[PET-OMat-S+D3(BJ) (machine-learned potential)] C4H5N3Se (P-1), at 3 GPa: volume per atom = 9 Å3/atom
[r2SCAN] VSrF6 (#225): volume per atom = 19 Å3/atom